| compound | symmetry | theory | result |
|---|---|---|---|
| PmCeS3 | Pnma | DFT (r2SCAN) | Pm–S nearest-neighbor distance 2.82 Å; Ce–S nearest-neighbor distance 2.84 Å |
| La7IrI12 | R-3 | r2SCAN+rVV10 | La–Ir nearest-neighbor distance 2.86 Å; La–I nearest-neighbor distance 3.23 Å |
| SnULi2Cl8 | P-1 | r2SCAN+U | Li–Cl nearest-neighbor distance 2.34 Å; U–Cl nearest-neighbor distance 2.60 Å; Sn–Cl nearest-neighbor distance 2.77 Å |
| CeCr6S8 | R-3 | DFT (r2SCAN) | Cr–S nearest-neighbor distance 2.34 Å; Ce–S nearest-neighbor distance 2.84 Å |
| FrBiS2 | R-3m | r2SCAN+rVV10 | Bi–S nearest-neighbor distance 2.86 Å; Fr–S nearest-neighbor distance 3.51 Å |
| Pt2NiFe | P4/mmm | DFT (r2SCAN) | Fe–Pt nearest-neighbor distance 2.65 Å; Ni–Pt nearest-neighbor distance 2.65 Å |
| Cs2FeTe2 | Ibam | r2SCAN+rVV10 | Fe–Te nearest-neighbor distance 2.67 Å; Cs–Te nearest-neighbor distance 3.73 Å |
| KSbO5H4 | P-1 | DFT (r2SCAN) | O–H nearest-neighbor distance 0.97 Å; Sb–O nearest-neighbor distance 1.97 Å; K–O nearest-neighbor distance 2.88 Å |
| Pd2Co2Ti3As4 | Pm | DFT (r2SCAN) | Co–As nearest-neighbor distance 2.28 Å; Pd–As nearest-neighbor distance 2.43 Å; Ti–As nearest-neighbor distance 2.52 Å |
| In5RhMg | P4/mmm | DFT (r2SCAN) | Rh–In nearest-neighbor distance 2.75 Å; first-neighbor distance r(In–In) 3.06 Å; Mg–In nearest-neighbor distance 3.20 Å |
| YSc4Se6 | Cmcm | DFT (r2SCAN) | Sc–Se nearest-neighbor distance 2.70 Å; Y–Se nearest-neighbor distance 2.84 Å |
| Nd4Rh4Ge3 | C2/c | DFT (r2SCAN) | Rh–Ge nearest-neighbor distance 2.48 Å; Nd–Rh nearest-neighbor distance 2.90 Å |
| Mg8RhAu2 | C2/m | DFT (r2SCAN) | Mg–Rh nearest-neighbor distance 2.66 Å; Mg–Au nearest-neighbor distance 2.74 Å |
| Sr2MgBiSb | Cmc21 | r2SCAN+rVV10 | Mg–Sb nearest-neighbor distance 2.84 Å; Mg–Bi nearest-neighbor distance 3.02 Å; Sr–Sb nearest-neighbor distance 3.26 Å |
| In3Y2 | Cmce | DFT (r2SCAN) | first-neighbor distance r(In–In) 2.86 Å; Y–In nearest-neighbor distance 3.15 Å |
| Am2OCl8 | Immm | r2SCAN+rVV10 | Am–O nearest-neighbor distance 2.02 Å; Am–Cl nearest-neighbor distance 2.49 Å |
| Zn2Ag7 | P-62m | DFT (r2SCAN) | Ag–Zn nearest-neighbor distance 2.67 Å; first-neighbor distance r(Ag–Ag) 2.81 Å |
| AcCs3Sb2O8 | P-3m1 | DFT (r2SCAN) | Sb–O nearest-neighbor distance 1.85 Å; Ac–O nearest-neighbor distance 2.48 Å; Cs–O nearest-neighbor distance 2.77 Å |
| Ti4Ni3Pd | R-3m | DFT (r2SCAN) | Ti–Ni nearest-neighbor distance 2.46 Å; Ti–Pd nearest-neighbor distance 2.69 Å |
| La3TlO6 | Cmc21 | DFT (r2SCAN) | Tl–O nearest-neighbor distance 2.09 Å; La–O nearest-neighbor distance 2.37 Å |
| InBa | Cmcm | DFT (r2SCAN) | first-neighbor distance r(In–In) 3.26 Å; Ba–In nearest-neighbor distance 3.48 Å |
| ZrPt6Cu5 | Cmmm | DFT (r2SCAN) | Pt–Cu nearest-neighbor distance 2.63 Å; Zr–Pt nearest-neighbor distance 2.72 Å |
| Ir5RuHf6 | P2/m | DFT (r2SCAN) | Hf–Ir nearest-neighbor distance 2.73 Å; Hf–Ru nearest-neighbor distance 2.83 Å |
| PuCaCs2Br6 | Fm-3m | r2SCAN+U | Ca–Br nearest-neighbor distance 2.85 Å; Pu–Br nearest-neighbor distance 2.98 Å; Cs–Br nearest-neighbor distance 4.12 Å |
| PuAgRbSe2S | P21/m | r2SCAN+rVV10 | Ag–Se nearest-neighbor distance 2.64 Å; Pu–S nearest-neighbor distance 2.72 Å; Rb–S nearest-neighbor distance 3.38 Å |
| ZrFeCsSe3 | P21/m | r2SCAN+rVV10 | Fe–Se nearest-neighbor distance 2.43 Å; Zr–Se nearest-neighbor distance 2.71 Å; Cs–Se nearest-neighbor distance 3.52 Å |
| CoNa2GeO4 | Pmn21 | r2SCAN+U | Ge–O nearest-neighbor distance 1.75 Å; Co–O nearest-neighbor distance 1.95 Å; Na–O nearest-neighbor distance 2.23 Å |
| NbCr2Ba3O9 | P-3m1 | r2SCAN+U | Cr–O nearest-neighbor distance 1.96 Å; Nb–O nearest-neighbor distance 2.00 Å; Ba–O nearest-neighbor distance 2.79 Å |
| Ga2SbSe4 | P4/nnc | r2SCAN+rVV10 | Ga–Se nearest-neighbor distance 2.41 Å; Sb–Se nearest-neighbor distance 2.90 Å |
| RaV2F6 | P-31m | r2SCAN+U | V–F nearest-neighbor distance 2.09 Å; Ra–F nearest-neighbor distance 2.68 Å |
| C6H4Cl2CuN2S | P21/m | r2SCAN+rVV10 | C–H nearest-neighbor distance 1.08 Å; C–N nearest-neighbor distance 1.35 Å; N–S nearest-neighbor distance 1.62 Å; Cu–N nearest-neighbor distance 2.03 Å; Cu–Cl nearest-neighbor distance 2.28 Å |
| Y2Li2Ge3 | Cmcm | DFT (r2SCAN) | first-neighbor distance r(Ge–Ge) 2.46 Å; Li–Ge nearest-neighbor distance 2.52 Å; Y–Ge nearest-neighbor distance 3.02 Å |